Q: What does r2SCAN give for orthorhombic palladium germanide (PdGe₂) (Cmce, #64)?
A: The ε2^inter(0.5 eV) is 59, the ε2^inter(0.75 eV) is 39, the ε2^inter(1 eV) is 37, the ε2^inter(1.25 eV) is 33, the ε2^inter(1.5 eV) is 28 and the ε2^inter(2 eV) is 29.

Task: estimate the r2SCAN result for tetragonal Ca-Rh-Sn compound CaRh₂Sn₂ (I4/mmm, #139).
Answer: ε2^inter(0.5 eV) 37, ε2^inter(0.75 eV) 25, ε2^inter(1 eV) 22, ε2^inter(1.25 eV) 23, ε2^inter(1.5 eV) 22 and ε2^inter(2 eV) 14

Task: estimate the r2SCAN result for orthorhombic Hf-Rh-Al compound Hf₂Rh₅Al (Pbam, #55).
Answer: ε2^inter(0.5 eV) 56, ε2^inter(0.75 eV) 42, ε2^inter(1 eV) 29, ε2^inter(1.25 eV) 17, ε2^inter(1.5 eV) 17 and ε2^inter(2 eV) 23

Task: estimate the r2SCAN result for rhombohedral Y-Pt-Zn-Al compound YPt₄Zn₂Al (R-3m, #166).
Answer: ε2^inter(3 eV) 8.6 and ε2^inter(5 eV) 6.2

Q: What does r2SCAN give for tetragonal ordered Hf₀.₅Ti₀.₅Al (P4/mmm, #123)?
A: The ε2^inter(3 eV) is 14 and the ε2^inter(5 eV) is 9.8.

Q: What does r2SCAN give for cubic scandium antimonide (Sc₇Sb) (Fm-3m, #225)?
A: The ε2^inter(3 eV) is 7.3 and the ε2^inter(5 eV) is 5.3.

Task: estimate the r2SCAN result for rhombohedral palladium monotelluride (R3m, #160).
Answer: ε2^inter(3 eV) 6.7 and ε2^inter(5 eV) 6.8

Q: What does r2SCAN give for cubic La-Pd-In compound La₄PdIn₁₂ (Im-3m, #229)?
A: The ε2^inter(3 eV) is 8.8 and the ε2^inter(5 eV) is 8.4.

Q: What does r2SCAN give for rhombohedral Ca-Cu-Ga compound Ca₃Cu₈Ga (R3m, #160)?
A: The ε2^inter(0.5 eV) is 117, the ε2^inter(0.75 eV) is 89, the ε2^inter(1 eV) is 47, the ε2^inter(1.25 eV) is 29, the ε2^inter(1.5 eV) is 17 and the ε2^inter(2 eV) is 14.

Q: What does r2SCAN give for MgPd5In4 (P4/mmm)?
A: The ε2^inter(0.5 eV) is 45, the ε2^inter(0.75 eV) is 17, the ε2^inter(1 eV) is 6.2, the ε2^inter(1.25 eV) is 3.0, the ε2^inter(1.5 eV) is 1.8 and the ε2^inter(2 eV) is 3.9.

Task: estimate the r2SCAN result for RhIrGa2 (P4/mmm).
Answer: ε2^inter(3 eV) 13 and ε2^inter(5 eV) 5.7

Q: What does r2SCAN give for tetragonal Ta-Rh-Pd compound TaRhPd₆ (I4/mmm, #139)?
A: The ε2^inter(0.5 eV) is 60, the ε2^inter(0.75 eV) is 59, the ε2^inter(1 eV) is 57, the ε2^inter(1.25 eV) is 52, the ε2^inter(1.5 eV) is 45 and the ε2^inter(2 eV) is 33.

Task: estimate the r2SCAN result for Eu3Pt7B2 (R-3m).
Answer: ε2^inter(3 eV) 11 and ε2^inter(5 eV) 6.4

Q: What does r2SCAN give for IrPt (P4/nmm)?
A: The ε2^inter(3 eV) is 14 and the ε2^inter(5 eV) is 5.3.

Q: What does r2SCAN+rVV10 give for orthorhombic barium palladium selenide (Ba₂PdSe) (Cmcm, #63)?
A: The ε2^inter(3 eV) is 5.0 and the ε2^inter(5 eV) is 4.0.

Task: estimate the r2SCAN result for cubic Ca-La-Cu-Zn compound CaLaCuZn (F-43m, #216).
Answer: ε2^inter(3 eV) 5.9 and ε2^inter(5 eV) 6.5